First-principles data

MACE-MPA-0 (machine-learned potential) run on tetragonal Al₅CuNi₃Ir (P4mm), (110) surface, 4.1 Å thin film finished: specific surface energy = 1.5 J/m2
PBEsol run on rhombohedral Rh₄YMgSb₂ (R-3m), (11-20) surface, 8.9 Å thin film finished: specific surface energy = 1.2 J/m2
PBEsol run on tetragonal NbSe₄ (P4/mcc), (100) surface, 17.6 Å thin film finished: specific surface energy = 0.2 J/m2
PBEsol+D3 run on monoclinic AlGa₂As₃ (C2), (100) surface, 12.0 Å thin film (remark: doubtful: it includes the strain energy of another functional's geometry) finished: specific surface energy = 1.0 J/m2
PBEsol run on rhombohedral NbRbCl₆ (R-3m), (11-20) surface, 4.8 Å thin film finished: specific surface energy = 0.0 J/m2
HISS run on Mn5Rh (P-62m), (10-10) surface, 15.1 Å film (remark: doubtful: it includes the strain energy of another functional's geometry) finished: specific surface energy = 2.1 J/m2
r2SCAN+SOC run on rhombohedral In₂Mg₂Sr₂Ba (R-3m), (11-20) surface, 13.0 Å thin film (remark: doubtful: it includes the strain energy of another functional's geometry) finished: specific surface energy = 0.7 J/m2
SG4 run on hexagonal BiHf₄AsP₂ (P-6m2), (11-20) surface, 9.3 Å thin film (remark: doubtful: it includes the strain energy of another functional's geometry) finished: specific surface energy = 1.9 J/m2